Simulation summary

Crystal & Space group & Theory & E$_{form}$ [eV per atom] \\
\hline
monoclinic bismuth indium sulfide (BiInS) & No. 12 & vdW-DF3-opt2 & -0.33 \\